Within r2SCAN+rVV10, AsLiO6Te [P4_2nm] is found to have a magnetic moment of 0.00 μ_B/atom.